Simulation summary

crystal, space group, method, remark, hole mass (harmonic mean over directions) [m_e]
Pb4Zn2SeTe5, P3m1, r2SCAN meta-GGA, doubtful: this method may have relaxed the cell to another structure than the given one, 0.724
Rb4AuCl3 (rubidium gold chloride), Cmmm, TASK, doubtful, 3.294